First-principles data

rev-vdW-DF2 run on monoclinic zinc tin oxide ZnSnO2 in P21/m, No. 11 finished: density = 5.823 g/cm3, average nearest-neighbor distance ⟨dNN⟩ = 2.046 Å, unit-cell parameter a = 4.858 Å, cell length b = 3.488 Å, cell parameter along the c axis = 7.408 Å, β (conventional cell) = 101.0 degrees
DFT (LDA) run on rhombohedral Al2NP in R3m, No. 160, +2% (11-20) biaxial strain finished: E_strain = 8.934 meV/atom, average in-plane stress (tensile positive) = 4.630 GPa